When cubic vanadium platinum silicide (VPtSi) (F-43m, cubic) is calculated with PBEsol, the net spin moment is 0.33 μB per atom.